Computed values

LAK + Landauer transport gives the Σ9 (771)/(-5-57)[1-10] asymmetric tilt grain boundary in fcc Rh (remark: the same calculation in r2SCAN missed its lab check) a Sharvin-corrected specific resistance of 0.403 fΩ m², an average electron reflection coefficient, incident from the (771) grain of 49.0 %, an average electron reflection coefficient, incident from the (-5-57) grain of 47.2 % and a conductance per area from the Landauer formula of 1.194 ×10¹⁵ S/m².